Within r2SCAN+rVV10, the In monomer at an A step (square microfacet) on Al(111) is found to have a first-neighbor distance to Al at the foot of the step of 2.92 Å and an unsigned Hirshfeld atomic spin moment at the foot of the step of 0.00 μB.
Within rev-vdW-DF2//r2SCAN+rVV10, the removal of one surface atom as GaCl3(g) on GaN(0001) with 75% of the surface Ga atoms terminated by NH₂ and 25% by NH₃, after replacement of 5.7 NH₂/nm² with Cl (surface area of 1.05 nm² per cell) (remark: not checked against measurements; an upper bound; the polar slab has an unscreened field) is found to have a removal energy of the most easily removed site found, with surface species providing any ligands of 5.74 eV.
Within transition-state theory on RPBE//r2SCAN+rVV10, the etch step (*Ge)2Ge(OH)2 + H2O(g) → (*Ge)Ge(OH)3 + *GeH (H2O breaking the Ge-Ge back bond; once the site has reacted with 1 H2O) on Ge(100)-(2×1), with one H on each dimer atom (1.28 nm² cell) (remark: r2SCAN+rVV10 missed its lab check on barriers) is found to have a common logarithm of the rate in s⁻¹ per empty site for crossing the barrier from the gas at 1 Torr and 25 °C of -20.1, a common logarithm of the rate in s⁻¹ per empty site for crossing the barrier from the gas at 1 Torr and 250 °C of -10.3, a common logarithm of the rate in s⁻¹ per empty site for crossing the barrier from the gas at 1 Torr and 600 °C of -4.9 and a log10 of the forward rate constant (s⁻¹) at 25 °C, starting from the adsorbed reactant of -12.2.
Within LAK on r2SCAN geometries, an O atom (bonded to 2 In and 1 Zn; 3.44 Å from the defect) at interstitial H (charge +1; as a hydroxyl; nearest metals Zn at 2.5 Å, In at 2.6 Å, In at 2.7 Å, Zn at 2.9 Å and In at 3.1 Å) in non-crystalline In–Ga–Zn oxide with [In]:[Ga]:[Zn] = 2:1:2 (remark: such values missed their lab check; a learned potential made the glass) is found to have a C_Q(¹⁷O) of -3.33 MHz.